Ca₂Mg₂TaNbN₆ (space group C2), 1/1 superlattice / MS-B86bl / mean electron mass: 0.59 electron masses